Computed values

Formula & Symmetry & Case & Theory & Calculated VBM–CBM gap [eV] & observed \\
\hline
Na3AsS4 (sodium thioarsenate) & P-42_1c & - & HSE06@PBE & 2.5 & - \\
NbO2 & C2/m & (100) surface, 6.1 Å film & DFT (PBEsol) & 0.0 & bulk NbO2 (I41/a): band gap = 0.88 eV \\